DFT results

HSE06 run on Ti5RhSb2 in I4/mcm, (101) surface, 9.2 Å film finished: electron work function = 3.75 eV
HSE06 run on (10-10) Co2 Ga4 Ru1 Y1 surface in R-3m, 4.7 Å thick layer (remark: doubtful) finished: electron work function = 3.86 eV
HSE06 run on (10-10) Ag6 La1 Sr2 surface in P6/mmm, 21.3 Å thick layer finished: electron work function = 3.10 eV
GGA-PBEsol run on (111) Ge3 U1 surface in Pm-3m, 9.6 Å thick layer finished: electron work function = 4.11 eV
TASK run on Al3 Mn4, slab model of the (001) surface, film thickness ~10 Å, {100}-oriented with respect to the parent cubic axes, Ga in place of the outermost Al (remark: doubtful) finished: electron work function = 4.03 eV
r²SCAN run on ScVO3 in R-3, (0001) surface, 9.3 Å film finished: electron work function = 4.92 eV
r²SCAN run on Ta6Nb5 in C2/m, (001) surface, 6.2 Å film finished: electron work function = 3.72 eV
GGA-PBEsol run on (100) Co1 Pd2 surface in C2/m, 14.5 Å thick layer finished: electron work function = 4.82 eV
r²SCAN run on (110) C2 N1 Zr6 surface in P42/mnm, 7.7 Å thick layer finished: electron work function = 3.31 eV
r²SCAN run on (110) As4 Cu1 Pd1 Sr2 surface in Amm2, 7.9 Å thick layer finished: electron work function = 3.77 eV
r²SCAN run on (10-10) Mg1 Y1 Zn1 surface in P-62m, 6.4 Å thick layer finished: electron work function = 3.05 eV
GGA-PBEsol run on (110) Fe1 Pd2 Zn1 surface in P4/mmm, 3.9 Å thick layer finished: electron work function = 4.72 eV
HISS run on Ag7Cu2 in P-3m1, (10-11) surface, 9.7 Å film finished: electron work function = 4.12 eV
HSE06 run on Pd6Cu5Ge in Cmmm, (010) surface, 12.6 Å film finished: electron work function = 4.62 eV
LDA run on ZrTe2 (zirconium(IV) telluride) in R-3m, 2D sheet, 4-layer-thick film (remark: doubtful) finished: electron work function = 5.16 eV
HSE12s run on (100) Bi1 Te3 Y4 surface in I4/mmm, 9.2 Å thick layer finished: electron work function = 2.89 eV
LDA run on Ag1 Pd1 Sr2, slab model of the (110) surface, roughly 13 angstroms thick finished: electron work function = 1.89 eV
GGA-PBEsol run on (110) Ag3 Cu7 surface in Pmmm, 6.1 Å thick layer (remark: doubtful: the cells may differ in a second way, such as a distortion that only some of them made, so their differences needn't come from the stated change) finished: electron work function = 4.71 eV
HSE06 run on BaYPt2P2 in P-3m1, (11-20) surface, 6.2 Å film finished: electron work function = 3.78 eV
GGA-PBEsol run on In3NSb2 in I-4m2, (100) surface, 8.4 Å film finished: electron work function = 4.28 eV
r2SCAN+D3(BJ) run on (010) In4 La3 Mg2 surface in C2/m, 7.4 Å thick layer finished: electron work function = 3.60 eV
HSE06 run on Ga8 Mg1 Pd6, slab model of the (10-11) surface, slab thickness of about 12 Å, indexed in the ordered cell, Ga atoms nearest the surface replaced with Al finished: electron work function = 4.41 eV
r²SCAN run on (110) Ag1 Mg2 Y1 surface in F-43m, 9.9 Å thick layer finished: electron work function = 3.45 eV
GGA-PBEsol run on TaPt in Pmma, (001) surface, 10.0 Å film finished: electron work function = 4.22 eV